Simulation summary

PBEsol+DMFT predicts that neutral antisite Al on the Mn sublattice in CaMn4Al8 in I4/mmm, No. 139 (supercell size: 26 atoms) (remark: not the ground state) has a largest local d moment surviving at long times in the paramagnet of 1.269 μ_B and a largest instantaneous d-electron local moment of 2.281 μ_B.

DFT (r2SCAN) gives a thin (100)-oriented layer of Co2Ge (t ≈ 7 Å, outermost Co atoms replaced with Pt) a DOS within ~0.2 eV of EF of 0.526 states/eV per atom, a spin polarization ratio near the Fermi energy of -40.03 % and a maximum site-projected spin moment of 2.010 μ_B.